{"compound": "tetragonal Ba1 Br1 Cl1", "space_group": "No. 129", "system": "(100) face, film thickness 4.9 Å", "method": "PBEsol", "ionization energy [eV]": 7.65}
{"compound": "trigonal C4 Si2 Ta1 Ti5", "space_group": "No. 156", "method": "PET-OMAD-S (machine-learned potential)", "second-order elastic constant C44 [GPa]": 164.8, "isotropic Poisson ratio (VRH)": 0.223}